LiCaOCl [P6_3mc, No. 186] | r2SCAN shifted to the HSE06 gap | refractive index perpendicular to the c axis at 589 nm: 1.74 | RI at 589 nm (along c): 1.69
C5H4BrNO [Pna2_1, No. 33] | r2SCAN+rVV10 | number of 2p electrons per nitrogen atom in filled states: 3.5 | N 2p-band center vs. VBM (occupied states): -4.37 eV | number of 4p electrons per bromine atom in filled states: 5.0 | Br 4p-band center vs. VBM (occupied states): -2.31 eV
C17H18ClNO [P-1, No. 2] | r2SCAN+rVV10 | formation energy: -0.12 eV atom⁻¹
PtCu6Au3 [P2_1/m, No. 11] | r2SCAN meta-GGA | volume per atom: 13.8 Å³ per atom
CaAg2Si2 [P4/nmm, No. 129] | r2SCAN meta-GGA | interband part of Im ε(ω) at a photon energy of 3 eV: 9.9 | interband part of Im ε(ω) at a photon energy of 5 eV: 6.4
Nb2CuP [P2_1/m, No. 11] | r2SCAN meta-GGA | copper electric field gradient (Vzz): 2.52 ×10²¹ V/m² | EFG asymmetry parameter η at the Cu site: 0.38 | magnitude of the Cu quadrupole coupling constant: 13.4 MHz | maximum copper nuclear quadrupole resonance (NQR) frequency: 6.86 MHz | phosphorus electric field gradient (Vzz): 0.94 ×10²¹ V/m² | EFG asymmetry parameter η at the P site: 0.63
Ta4W5 [P-3m1, No. 164] | r2SCAN meta-GGA | electronic density of states N(EF) with SO coupling: 0.59 per eV per atom | atomisation energy per atom including spin-orbit effects: 7.67 eV atom⁻¹
Al2CrF9 [P-3m1, No. 164] | r2SCAN+U | stiffness matrix element C11: 223 GPa | stiffness matrix element C12: 69.2 GPa | stiffness matrix element C13: 102 GPa | stiffness matrix element C33: 194 GPa | stiffness matrix element C44: 111 GPa | stiffness matrix element C14: -45.7 GPa
TiV5Pt2 [P-4m2, No. 115] | r2SCAN meta-GGA | average Bader charge of Ti: 1.21 e | average Bader charge of V: 0.71 e | average Bader charge of Pt: -2.38 e
Mg3Cu2Al [Fd-3m, No. 227] | r2SCAN meta-GGA | plasma frequency: 3.14 eV | RMS Fermi velocity: 5.42 ×10⁵ m/s | ρ0λ product: 31.2 ×10⁻¹⁶ Ω m²
K6EuBr8 [Fm-3m] | HSE06 hybrid DFT | computed direct gap Eg^dir: 3.20 eV
Ra3Yb4O9 [R32, No. 155] | r2SCAN meta-GGA | average Bader charge of Ra: 1.56 e | average Bader charge of Yb: 2.08 e | average Bader charge of O: -1.45 e